According to DD-PBE0 on HSE06 geometries, Rh on Sn's site in rutile SnO2 (space group P42/mnm) (charge 0, spin 1/2, about D2h symmetry, nucleus: Sn with 6 O at 2.06 to 2.07 Å, 3.7 Å from the atom with the most spin, mean of 4 alike) (remark: the isotropic part lacks core polarization) has a ¹¹⁹Sn isotropic hyperfine parameter of 5.23 MHz and a ¹¹⁹Sn dipolar hyperfine coupling T (A∥ = a_iso + 2T) of 0.36 MHz.